Calculations on Sc2Se2Te (Immm) (+0.5% biaxial strain in the (100) plane) with AM05 yield a cell volume per atom of 26.4 Å³ per atom.